[r2SCAN+rVV10] hydroxylated monoclinic HfO2(-111), with 2.3 terminal OH and 2.3 bridging OH per nm², Cl atom (bonded to Ga) of intact adsorbed GaCl3, coverage 0.76 per nm²: bonded Cl–Ga distance = 2.14 Å, height above the topmost non-hydrogen atom of the adsorbate-free surface = 3.2 Å